Computed values

crystal, symmetry, case, functional, result
ZrMo3C2N2, P-3m1, +2% biaxial strain in the (11-20) plane, PET-OMAD-S (machine-learned potential), energy difference ΔE with respect to the unstrained lattice 15.34 meV per atom; avg. in-plane stress (+ = tension) 11.00 GPa
TiSi2NbC4, #156, -2.4% isotropic strain within the (0001) plane, PET-OMAD-S (machine-learned potential), energy difference ΔE with respect to the unstrained lattice 15.96 meV per atom; avg. in-plane stress (+ = tension) -9.088 GPa
BiNbSe4, -, "2D slab, uniaxial strain εyy = -1.5%, y in-plane and ⊥ shortest lattice vector", SevenNet-l3i5 (machine-learned potential), energy difference ΔE with respect to the unstrained lattice 1.140 meV per atom; uniaxial stress as force per unit width (positive for tension) -0.537 N/m
SnSeS, -, "2D slab, ε_biax = +1.5% in plane", PET-OMat-S (machine-learned potential), energy difference ΔE with respect to the unstrained lattice 4.238 meV per atom; mean in-plane stress (σxx + σyy)/2 (negative in compression) 1.065 N/m
rock-salt CsBr, Fm-3m, "-4.5% biaxial strain in the (001) plane, other dimensions held", r²SCAN, energy difference ΔE with respect to the unstrained lattice 25.57 meV per atom; avg. in-plane stress (+ = tension) -2.115 GPa
TaNbW2S8, Cmmm, +3% shear strain between [001] and [100], PET-OMat-S (machine-learned potential), energy difference ΔE with respect to the unstrained lattice 3.734 meV per atom; shear stress 2.008 GPa
cubic antiperovskite Na3OCl, -, -2% isotropic strain within the (111) plane, PET-OMAD-S (machine-learned potential), energy difference ΔE with respect to the unstrained lattice 3.189 meV per atom; avg. in-plane stress (+ = tension) -1.424 GPa
β-lithium gallate, -, "(010) biaxial strain, ε∥ = +1%, ε⊥ = 0", PET-OMat-S (machine-learned potential), energy difference ΔE with respect to the unstrained lattice 1.424 meV per atom; avg. in-plane stress (+ = tension) 1.990 GPa